First-principles data

- cubic perovskite BaTiO3, uniaxial strain ε = +2% along [001]: PBEsol+U (remark: doubtful) hole eff. mass (directional harmonic avg.) 1.074 m_e
- NiMnP in P-62m: PBEsol density 7.313 g cm⁻³, mean nearest-neighbour distance 2.234 Å, a 5.783 Å, lattice constant c 3.401 Å, average nearest-neighbor distance at the 4-coordinate Ni site 2.220 Å